Within r²SCAN, the (01-12) Fe2Co3Ge surface [P-3m1, no. 164] is found to have a γ_surf of 2.2 J m-2.

Within r²SCAN+rVV10, the (1 1 0) ZnAuGaSe3 surface [Cm, no. 8] (remark: perhaps lowered by a distortion) is found to have a γ_surf of 0.4 J m-2.

the (11-20) Ti3Rh2In3 surface [P-62m, no. 189] was studied in r²SCAN, where its γ_surf equals 1.6 J m-2.

the (1 0 -2) BaMgScF7 surface [P21/c, no. 14] was studied in r²SCAN+U, where its γ_surf equals 0.5 J m-2.